Computed values

* rhombohedral silver sulfide bromide (Ag<sub>3</sub>SBr) (R3), on the lattice of Ag3SI: PBEsol lowest optical phonon at the zone centre (negative if imaginary) 44.86 cm⁻¹
* rhombohedral GeMg<sub>2</sub>O<sub>6</sub>Sn (R3): MACE-MPA-0 (machine-learned potential) (remark: without LO-TO splitting) highest zone-center phonon frequency 677 cm⁻¹